Formula	Symmetry	Case	Method	Remark	Result	observed
In2Te5(I)	-	-	r2SCAN+rVV10	-	shear elastic modulus 10 GPa; Young's modulus E 27 GPa	-
cubic Be3Cr	Pm-3m, No. 221	-	r²SCAN	-	heat of formation -0.1 eV atom⁻¹	-
rhombohedral SiB2CS2	R3m, No. 160	-	derived from diffusion Monte Carlo on cohesion (with LDA's fixed nodes) and from the RPA on formation and cohesion (on r2SCAN's orbitals)	-	amount by which the random phase approximation underestimates the cohesive energy 0.33 eV atom⁻¹	-
Mg3MnNi3Rh	R-3m	-	r²SCAN	-	average volume per atom 14 Å³ per atom	-
ErZrSbO5	C2/m	-	r2SCAN+rVV10	4f moments left out	magnetic moment per atom 0.0 μB/atom	-
perovskite MnCaO3	Pnma, No. 62	-	r2SCAN+U	-	μ_0M of the weak FM component 30.4 mT	-
(110) orthorhombic Ta2Pb2O7 surface	Cmc21, No. 36	-	r²SCAN	-	surface energy γ 0.7 J/m^2	-
rhombohedral PtRh4Mn5	R-3m, No. 166	-	r²SCAN	-	magnetic moment per atom 0.0 μB/atom	-
trigonal V3Ga2S6	P-3m1, No. 164	-	HSE	-	theoretical lowest direct bandgap 1.49 eV	-
MnFe3Si4	R3	(11-20) surface	r²SCAN	-	surface energy γ 2.0 J/m^2	-
monoclinic SiP2ON4	P21, No. 4	spin polarisation off	r2SCAN+rVV10	-	mass per unit volume 3.16 g/cc; cohesive energy (E_coh) 5.09 eV atom⁻¹	-
hexagonal Hf3AlN5	P63/mmc, No. 194	-	r²SCAN	-	average volume per atom 12 Å³ per atom	-
rhombohedral CrAlO2	R-3m, No. 166	-	r²SCAN	-	B_0 178 GPa	-
cubic PdRh3Fe4	Im-3m, No. 229	-	r²SCAN	-	max. atomic moment 3.39 Bohr magnetons; magnetic polarization J 1.78 T; absolute spin polarisation at the Fermi level 81 %; energetic preference for ferromagnetism over the lowest-lying alternative ordering 38 meV per magnetic atom	-
moissanite-6H (SiC)	-	(10-12)-oriented surface	r²SCAN	may be polar	surface energy γ 3.6 J/m^2	SiC (hexagonal, P63mc): mean surface energy = 3 J/m²
monoclinic Cu3Nd2O6	C2/m, No. 12	-	r2SCAN+U	-	heat of formation -2.1 eV atom⁻¹	-
Pt3Ge2	Cmcm	-	r²SCAN	-	heat of formation -0.4 eV atom⁻¹	-
tetragonal GeRu2O5	I41/amd, No. 141	-	r²SCAN	-	mass per unit volume 6.04 g/cc; decomposition energy (negative if stable) 186 meV per atom; cohesive energy (E_coh) 5.00 eV atom⁻¹; N(E_F) 0.11 per eV per atom	-
tetragonal Mn3BaSe4	I-42m, No. 121	-	r²SCAN	-	magnetic moment per atom 0.0 μB/atom	-
antifluorite Mg2Ge	-	-	r²SCAN	-	shear elastic modulus 50 GPa; Young's modulus E 115 GPa	shear modulus = 46.8 GPa (Voigt average from measured stiffnesses)
tetragonal Zn3O2	P-4m2, No. 115	-	r²SCAN	-	average volume per atom 12 Å³ per atom	-
monoclinic GaRh2Ru2CoFe6	P2/m, No. 10	-	r²SCAN	-	mass per unit volume 9.37 g/cc; cohesive energy (E_coh) 5.10 eV atom⁻¹; N(E_F) 0.408 per eV per atom	-
monoclinic TiCu2O4	C2/m, No. 12	-	r2SCAN+U	-	theoretical lowest direct bandgap 1.48 eV	-
(101) tetragonal Cs4PtN6 surface	I-42d, No. 122	-	r2SCAN+rVV10	perhaps lowered by a distortion	surface energy γ 0.3 J/m^2	-